Computed values

At the SG4 level, Pt8Zr in I4/mmm shows a formation energy of -0.51 eV/atom.
According to r²SCAN, Pd7PbP2 in I4/mmm (-1.2% biaxial strain in the (001) plane) has an energy relative to the unstrained cell of 4.092 meV/atom and a mean in-plane stress, positive in tension of -3.368 GPa.
At the MACE-MPA-0 (machine-learned potential) level, YSc2GaN4 in P1 (P1 order with 50% unlike pairs) shows an energy relative to the Cm order with 54% unlike pairs of 11.47 meV/atom.
According to MACE-MPA-0 (machine-learned potential), MoRh3Al2 in P4/mmm (-0.75% uniaxial strain along [001]) has a volume of 13.9 Å³/atom.
At the HSE level, Y3AlO6 in R-3 (at 9 GPa) shows a calculated band gap of 6.40 eV.
According to vdW-DF-cx, Ta2B in I4/mcm (+3% uniaxial strain along [100], other dimensions held) has a density of states within about 0.2 eV of the Fermi level of 0.484 states/eV per atom.
According to r²SCAN, Zn2In2GaGe in P1 has a density of states within about 0.4 eV of the Fermi level of 0.328 states/eV per atom.
According to PET-OMAD-S (machine-learned potential), Ba2CuO3 in Immm has a volume of 16.7 Å³/atom.